DFT results

the gas-phase dissociative electron attachment e⁻ + Co(MeCp)(CO) → Co(CO)⁻ + MeCp was studied in B2GP-PLYP-D3(BJ)//ωB97X-D3(BJ) (remark: not checked against measurements; spin-contaminated), where its minimum energy thermochemically required for the reaction at 0 K equals 3.18 eV.

the aluminum–bromine neutral-atom pair in isolation (lowest electronic state obtained, classical binary collision, repulsive part of the potential only, energy in the centre-of-mass frame) was studied in scalar-relativistic LDA (remark: not checked against measurements), where its momentum-transfer cross section at 100 eV equals 3.46 Å², its momentum-transfer cross section at 300 eV equals 1.95 Å², its momentum-transfer cross section at 1000 eV equals 0.971 Å² and its momentum-transfer cross section at 3000 eV equals 0.445 Å².

Within HSE06-D3(BJ)//r²SCAN+rVV10, the reaction PH3(g) → PH2* + H* (dissociative adsorption) at the two atoms of one dimer (bare Ge and bare Ge) on clean Si(001)-2×1 capped by two atomic layers of Ge (2.36 nm² surface cell) (remark: r2SCAN+rVV10 missed its lab check on barriers) is found to have an activation barrier relative to the adsorbed state of 1.09 eV, an energy of the transition state above the separated reactants of -0.09 eV and a reverse reaction barrier of 1.51 eV.

the gas-phase reaction NH2I → NHI + H was studied in a collision-limit estimate on r²SCAN-D4//PBE0-D3(BJ) (remark: not checked against measurements), where its upper-limit estimate of log10(k∞ / s⁻¹) at T = 200 °C equals -24.6, its upper-limit estimate of log10(k∞ / s⁻¹) at T = 300 °C equals -17.4 and its upper-limit estimate of log10(k∞ / s⁻¹) at T = 400 °C equals -12.3.

an O vacancy with added H near the interface of amorphous HfO2 on monolayer WSe2 (2.0 Å deep in a-HfO2, measured from interface 1) was studied in HSE06+D3(BJ) (remark: one site in one model; the defect moves or rebonds away from this site; includes a wider rearrangement of the stack; a lower structure may be missing; not checked against measurements), where its binding energy (positive if bound) relative to interstitial H 5.3 Å into the amorphous HfO2 (Fermi level at the CBM of monolayer WSe2) equals 1.74 eV.

Cu on Hf's site in monoclinic HfO2 (P21/c) (charge -1, spin 1, about C1 symmetry, nucleus: Hf with 7 O at 2.03 to 2.26 Å, 3.79 Å from the atom with the most spin) was studied in PBEsol on HSE06 geometries (remark: the ground state is unsure), where its spin-up minus spin-down electron count in the atom's Voronoi cell equals 0.008 electrons.

Within hybrid DFT (HSE06), Cu on Ga's site in zinc-blende GaSb (F-43m) (with the pure elements as reservoirs) (remark: an unsure finite-size correction; not checked against measurements) is found to have an energy of defect formation with the Fermi level at the gap centre of 0.98 eV, a most stable charge state with the Fermi level at midgap of -2 e, a formation energy at the VBM for charge state 0 of 1.37 eV, a formation energy at the VBM for charge state -1 of 1.52 eV and a formation energy at the VBM for charge state -2 of 1.85 eV.

gaseous TaF2Cl3⁺ (doublet, cation of: trichlorodifluorotantalum) was studied in ωB97X-D3(BJ), where its r(Ta-F) (center to ligand) equals 1.819 Å, its shortest center-to-ligand Ta-Cl distance equals 2.195 Å, its longest center-to-ligand Ta–Cl distance equals 2.390 Å, its narrowest Cl–Ta–Cl angle equals 65 °, its widest angle at tantalum between two Ta–Cl bonds equals 107 ° and its smallest Cl–Ta–F bond angle equals 89 °.

a single Co adatom on Ru(0001) with a quarter monolayer of S was studied in r²SCAN+rVV10 (remark: the added element's arrangement is assumed), where its minimum adatom–S distance at the TS of the lowest-barrier hop equals 2.21 Å, its transition-state height above the clean surface's topmost atom, for the lowest-barrier hop equals 0.29 Å, its q_Bader at the saddle point of the easiest hop equals 0.48 e and its absolute value of the Hirshfeld-projected spin moment on the adatom, easiest-hop TS equals 2.08 μ_B.

gaseous AlClI (name: chloroiodoaluminium) was studied in binary-encounter-Bethe (BEB) theory on Hartree-Fock orbitals with an ωB97M-V threshold (remark: not checked against measurements), where its Maxwellian-averaged ionization rate coefficient at an electron temperature of 2 eV equals 6e-16 m³/s, its Maxwellian-averaged ionization rate coefficient at an electron temperature of 3 eV equals 4.1e-15 m³/s, its Maxwellian-averaged ionization rate coefficient at an electron temperature of 5 eV equals 2.3e-14 m³/s and its Maxwellian-averaged ionization rate coefficient at an electron temperature of 10 eV equals 1e-13 m³/s.

Within r²SCAN-D4//ωB97X-D3(BJ), gaseous AlMe2(NHMe) (name: dimethyl(methylamido)aluminium) (remark: not checked against measurements) is found to have an adiabatic ionization energy of 8.03 eV.

Pt on Al's site in α-Al2O3 (R-3c) (charge -3) was studied in DFT (r2SCAN) (remark: such values missed their lab check), where its initial-state O 1s BE shift vs. pristine bulk (one atom at 2.9 Å from the defect center, lower-valued of 2 distinct environments there) equals -2.10 eV, its initial-state O 1s core-level binding energy shift relative to the pristine crystal for an atom 2.9 Å from the defect center (higher value of 2 inequivalent site types at that distance) equals -0.97 eV, its initial-state O 1s BE shift vs. pristine bulk (one atom at 3.0 Å from the defect center, lower-valued of 2 distinct environments there) equals -2.13 eV, its initial-state O 1s core-level binding energy shift relative to the pristine crystal for an atom 3.0 Å from the defect center (higher value of 2 inequivalent site types at that distance) equals -0.96 eV and its initial-state O 1s BE shift vs. pristine bulk (one atom, 4.2 Å from defect center) equals -1.67 eV.

NHNH on the (110) surface of molybdenum was studied in r²SCAN+rVV10//rev-vdW-DF2 (remark: the same calculation in rev-vdW-DF2 missed its lab check), where its adsorbate binding energy (negative = attractive) equals -4.00 eV and its formation energy referenced to gas-phase NH3 and H2 equals -0.42 eV.

the scandium–palladium neutral-atom pair in isolation (spin-polarized (unrestricted), lowest state found) was studied in scalar-relativistic r²SCAN, where its expectation value of S² at a separation of 1.2 Å equals 0.77, its expectation value of S² at a separation of 1.3 Å equals 0.77, its expectation value of S² at a separation of 1.4 Å equals 0.76, its expectation value of S² at a separation of 1.5 Å equals 0.76, its expectation value of S² at a separation of 1.6 Å equals 0.76 and its expectation value of S² at a separation of 1.8 Å equals 0.77.

Within RPBE//rev-vdW-DF2, Al(hfac) adsorbed on Rh(111) (hfac: hexafluoroacetylacetonate) (remark: the same calculation in rev-vdW-DF2 missed its lab check) is found to have an E_f [Al(s)/H2O(g)/CH4(g)/HF(g)/H2(g) references] of 9.78 eV.

the gas-phase ligand exchange WOCl4 + Al(N(CH3)2)3 → WO(N(CH3)2)Cl3 + Al(N(CH3)2)2Cl was studied in transition-state theory with Eckart tunneling on ωB97M-V//ωB97X-D3(BJ) (remark: not checked against measurements; in ωB97M-V at 300 °C it's limited by collisions, so only an upper bound; overstated, as the saddle lies below the reactants), where its log₁₀ of the rate coefficient in cm³ molecule⁻¹ s⁻¹ at 100 °C in the high-pressure limit equals -9.7, its log₁₀ of the rate coefficient in cm³ molecule⁻¹ s⁻¹ at 200 °C in the high-pressure limit equals -9.6, its log₁₀ of the rate coefficient in cm³ molecule⁻¹ s⁻¹ at 300 °C in the high-pressure limit equals -9.6 and its log₁₀ of the rate coefficient in cm³ molecule⁻¹ s⁻¹ at 400 °C in the high-pressure limit equals -9.5.

an intermediate of the gas-phase ligand exchange Hf(N(CH3)2)4 + AlH3 → HfH(N(CH3)2)3 + AlH2(N(CH3)2) (on the singlet surface, new bonds made with the old ones still present) was studied in ωB97X-D3(BJ), where its hafnium–nitrogen distance for the bond that the reaction cleaves equals 2.25 Å, its Hf-N MBO (bond broken on reaction) equals 0.54, its aluminum–hydrogen distance for the bond that the reaction cleaves equals 1.67 Å, its Al-H MBO (bond broken on reaction) equals 0.62, its d(Hf–H) for the bond formed by the reaction equals 2.17 Å and its MBO of the Hf–H bond that forms in the reaction equals 0.34.

Within DFT (r2SCAN), cleavage fracture on (311) planes in Cu (Fm-3m, no. 225) (remark: this method missed its lab check; leaves out plastic flow and lattice trapping) is found to have a mode I critical stress intensity factor from the Griffith criterion, minimized over crack-front directions of 0.78 MPa m^0.5 and a Griffith K_Ic for the toughest crack-front direction of 0.82 MPa m^0.5.

Within rev-vdW-DF2, CoCl2* dissociation to CoCl* + Cl* on the CoSi(100) surface exposing both Co and Si is found to have a dTS(Co-Cl), breaking bond of 3.15 Å, a rigid-slab imaginary frequency at the first-order saddle point, given as a positive number of 103 1/cm, a net adsorbate charge at the transition state from Bader analysis of -1.08 e and a zero-point energy correction to the forward activation energy of -0.02 eV.

Ge-substituted InGaZnO4 (R3m, 25% of the Zn sublattice, 3.1×10²¹ cm⁻³) (crystalline, Ga and Zn in distinct layers, ordered neutral dopants, lattice constants fixed at pristine r2SCAN values, SOC neglected) was studied in DFT (r2SCAN) (remark: not checked against measurements), where its ratio of free-electron concentration to dopant concentration equals 2.

gas-phase HfF4(PH3) fragmentation yielding HfF4 and PH3 was studied in B2GP-PLYP-D3(BJ)//ωB97X-D3(BJ) (remark: not checked against measurements), where its bond dissociation energy at 0 K equals 0.50 eV.

An ordered alloy with O on 1 of 16 Si sites in Si (Fd-3m) (neutral Si15O cell of symmetry Imm2, in tension along [111], other stresses relaxed) was studied in RPBE (remark: not checked against measurements; the cell distorts with no load, and only one orientation of that was followed; earlier instabilities weren't tested), where its ideal tensile strength (first maximum of the true stress) equals 14.7 GPa, its ε_eng at peak tensile stress equals 17.5 % and its Δσ_ideal/σ_ideal(pure host) equals -19.8 %.

Within r²SCAN+rVV10, the reaction O-H* + Ni(acac)2 → O-Ni(acac)* + Hacac (first ligand exchange) on α-cristobalite SiO2(101) with 4.9 single silanols per nm² (1.63 nm² cell) is found to have a length of the newly formed Ni-O bond in the product of 1.83 Å.

An O atom (bonded to 4 Zn at 1.92 to 2.21 Å) in amorphous gallium zinc oxide with an atomic Ga:Zn ratio of 1:1 (quenched, defect-free, sample ID 2) was studied in r²SCAN with semicore states (remark: such values missed their lab check; a learned potential made the glass), where its C_Q(¹⁷O) equals 3.38 MHz.

The copper–fluorine complex (Cu_Zn–F_O) in wurtzite ZnO (P63mc, no. 186) (most stable geometry for each charge state) was studied in DD-r²SCAN (remark: not checked against measurements), where its lowest principal value of the force dipole tensor at defect charge q = +1, Fermi level at the top of the valence band (positive when it dilates the crystal) equals 2.4 eV, its intermediate principal double-force moment of the defect (elastic dipole, positive = expansive), charge +1, Fermi level at the top of the valence band equals 5.9 eV and its largest principal elastic dipole component, q = +1, Fermi level referenced to and set at the VBM (positive sign for lattice dilation) equals 7.4 eV.

Within r²SCAN-D4/SMD//B3LYP-D4 with 12 explicit outer waters, the aqueous equilibrium [MoCl3(OH)(H2O)2] + Cl⁻ + H⁺ ⇌ [MoCl4(H2O)2] + H2O (remark: not checked against measurements, and ωB97M-V/SMD's mean absolute error on binding constants is 1.8 log units) is found to have a log K at 25 °C of -5.9.

Within r²SCAN on r²SCAN+rVV10 geometries, a Cl atom (bonded to In, and to Zn of the surface) of intact adsorbed InCl3 on bare a-InGaZnO4 (adsorbate coverage of 0.86 per nm²) (remark: one small patch, and a learned potential made the glass) is found to have a ground-state Bader charge of Cl of -0.60 e, a final-state Bader charge of Cl, including the core-hole charge of 0.06 e and a gain in QTAIM electron population of the adsorbate due to the core hole (exaggerates the charge transfer) of 0.25.

the second transition state in the aqueous oxidation of the Si-H bond of Si(OSiH3)2(SiH3)-H (a cluster model of silicon's native oxide) by H2O2 (3 further explicit waters, etchant at 1 mol/L, multistep oxidation; at this point: H-O forms, Si-H breaks, O-O breaks and H transfer) was studied in B3LYP-D4/C-PCM, where its Si–H distance to the leaving group equals 1.598 Å and its magnitude of the imaginary frequency ν‡ equals 647 1/cm.

Within r²SCAN+rVV10, vacancy-compensated Mg-doped Hf0.5Zr0.5O2 (monoclinic, P21/c) with 3.12% Mg on cation sites and 1.56% vacancies on O sites (coherent with the (001) plane of the polar phase at +3% biaxial strain, in its own most stable orientation, one SQS supercell (Zr16Hf15MgO63)) is found to have an ECN of O of 3.4 and a mean O bond length of 2.138 Å.

Within harmonic transition-state theory on RPBE//rev-vdW-DF2, P2(a) → 2 P(a) over Ir(111) is found to have a decadic logarithm of the forward rate coefficient in s⁻¹ at 200 °C of 11.8, a decadic logarithm of the forward rate coefficient in s⁻¹ at 300 °C of 11.9, a decadic logarithm of the forward rate coefficient in s⁻¹ at 400 °C of 12.0 and a base-10 logarithm of the per-site reverse rate constant in s⁻¹ at 300 °C and unit coverages of 2.6.

Within DFT (r2SCAN), a complex of one oxygen vacancy and one added nitrogen atom near the boundary between an amorphous Al2O3 film and bixbyite-phase In2O3(001) (depth into In2O3 (bixbyite) from interface 1: 7.3 Å) (remark: one site in one model; the same calculation in HSE06 missed its lab check) is found to have an E(+2/0) − EV in bixbyite In2O3 of 0.73 eV and an E(0/-1) − EV in bixbyite In2O3 of 1.29 eV.

the aqueous reaction CH3COOH + In(OH)2(PH2)(H2O) → In(OH)2(OC(O)(CH3))(H2O) + PH3 (undissociated molecules at 1 mol/L in pure water, no explicit solvent) was studied in ωB97M-V/SMD//B3LYP-D4 (remark: checked against only a few measurements), where its G(products) − G(reactants) at 25 °C equals 0.5 kJ/mol and its electronic reaction energy equals -1.4 kJ/mol.